Computed values

When Zn4S2SeTe in Cm is calculated with TASK, the hole eff. mass (directional harmonic avg.) is 0.431 m0.

We ran DFT (r2SCAN) on Ga2TeS5 in P1 (remark: doubtful: two programs disagree under PBEsol) and found that its hole eff. mass (directional harmonic avg.) is 1.495 m0.

When Cd3Zn2Te5 in I-4m2 is calculated with TASK, the hole eff. mass (directional harmonic avg.) is 0.281 m0.

When SnGa2MgN4 in I-42m is calculated with DFT (PBEsol), the hole eff. mass (directional harmonic avg.) is 0.353 m0, the G_VRH is 78.10 GPa, the Hill-averaged Young's modulus is 200.9 GPa, the stiffness matrix element C11 is 208.9 GPa and the stiffness matrix element C12 is 127.7 GPa.

When Mg3CaH4N4 in P2 is calculated with SOGGA (remark: doubtful), the hole eff. mass (directional harmonic avg.) is 1.657 m0.

When Sn2ZnMgO6 in R3 is calculated with DFT (PBEsol), the hole eff. mass (directional harmonic avg.) is 2.003 m0, the G_VRH is 63.49 GPa, the Hill-averaged Young's modulus is 167.7 GPa, the stiffness matrix element C11 is 289.1 GPa and the stiffness matrix element C12 is 135.7 GPa.

When Ba3AsBr3 in Pm-3m is calculated with DFT (r2SCAN), the hole eff. mass (directional harmonic avg.) is 0.381 m0.

When LuHBr2 in P63/mmc is calculated with MS-PBEl, the hole eff. mass (directional harmonic avg.) is 1.262 m0.